First-principles data

Calculations on an O atom (bonded to 1 In, 1 Ga and 2 Zn; 3.12 Å from the defect) at interstitial H (charge +1; as a hydroxyl; nearest metals Zn at 2.4 Å, In at 2.6 Å, In at 2.7 Å, Ga at 2.9 Å and In at 3.4 Å) in low-density amorphous structure of InGaZnO4 at 5.53 grams per cubic centimetre with HSE06 on r²SCAN geometries (remark: such values missed their lab check; a learned potential made the glass; includes a lasting rearrangement of the glass) yield a ¹⁷O QCC (C_Q) of 4.06 MHz.